First-principles data

Ra4SO3 (C2/m); HSE06; m_h* (harmonic average over directions) 1.044 m_0; ΔH_mix relative to RaO (P63/mmc) and RaS (P63/mmc) 75.73 meV atom⁻¹
LiAgTa2O6 (R3, rhombohedral); vdW-DF-cx (remark: doubtful); m_h* (harmonic average over directions) 1.911 m_0
In2Ga4AlP7 (Imm2, orthorhombic); r2SCAN; m_h* (harmonic average over directions) 0.289 m_0
LiLaS2 (R3m, rhombohedral); vdW-DF-C09; m_h* (harmonic average over directions) 0.739 m_0
SrSnN2 (I-42d, tetragonal); rev-vdW-DF2; m_h* (harmonic average over directions) 0.687 m_0
AgMgZnGaS4 (I-4, tetragonal); LDA; m_h* (harmonic average over directions) 0.538 m_0; ΔH_mix relative to AgZn2GaS4 (I-42m) and AgMg2GaS4 (I-42m) -0.476 meV atom⁻¹
MgAgVO4 (I-4, tetragonal); PBEsol; m_h* (harmonic average over directions) 1.934 m_0; Voigt–Reuss–Hill shear modulus 17.15 GPa; E_VRH 46.53 GPa; elastic stiffness coefficient c11 78.88 GPa; elastic stiffness coefficient c12 53.79 GPa
NaBa2CsCl6 (R3, rhombohedral); BLYP (remark: doubtful); m_h* (harmonic average over directions) 5.234 m_0
half-Heusler ZrRuTe; WC; m_h* (harmonic average over directions) 0.720 m_0; Voigt–Reuss–Hill shear modulus 65.51 GPa; E_VRH 172.2 GPa; elastic stiffness coefficient c11 248.6 GPa; elastic stiffness coefficient c12 107.0 GPa
Cd2AsAt (I-42d, tetragonal); r2SCAN; m_h* (harmonic average over directions) 0.165 m_0; highest zone-center phonon frequency of the computed cell 244.9 cm-1
Mg2CdHgS2Se2 (Pmm2, orthorhombic); r2SCAN (remark: doubtful); m_h* (harmonic average over directions) 0.448 m_0
KZn2BS3Cl2 (R32, rhombohedral); LDA (remark: doubtful); m_h* (harmonic average over directions) 0.948 m_0